Calculated properties

Compound  Space group  Theory  Result
Sr2ScO3F  I4mm  at 0 K, r²SCAN  maximum clamped Pockels coefficient r^S 5.55 pm/V; clamped Pockels figure of merit n³r maximised over direction 34.1 pm/V; highest ratio of constant-strain n³r to relative permittivity along the field 1.57 pm/V
Sr(N3)2  Fddd  at 0 K, the Pockels tensor  maximum clamped Pockels coefficient r^S 0.00 pm/V; highest ratio of constant-strain n³r to relative permittivity along the field 0.00 pm/V; clamped Pockels figure of merit n³r maximised over direction 0.0 pm/V